Within r2SCAN meta-GGA, YbFe4Al8 (space group I4/mmm, #139) is found to have an Yb-projected spin moment magnitude from a calculation with spin-orbit coupling of 0.16 μ_B, a Fe-projected spin moment magnitude from a calculation with spin-orbit coupling of 2.04 μ_B and a total spin magnetic moment with spin-orbit coupling of 7.66 μB per formula unit.
CsAgPuS3 (space group Cmcm) was studied in r2SCAN+rVV10, where its Pu-projected spin moment magnitude from a calculation with spin-orbit coupling equals 3.91 μ_B and its total spin magnetic moment with spin-orbit coupling equals 3.86 μB per formula unit.
Tl2Co3F8 (space group C2/m) was studied in r2SCAN+U+rVV10, where its Co-projected spin moment magnitude from a calculation with spin-orbit coupling equals 2.63 μ_B and its total spin magnetic moment with spin-orbit coupling equals 9.00 μB per formula unit.
Rb2Bi2NpS6 (space group C2/m, #12) was studied in r2SCAN+rVV10, where its Np-projected spin moment magnitude from a calculation with spin-orbit coupling equals 2.79 μ_B.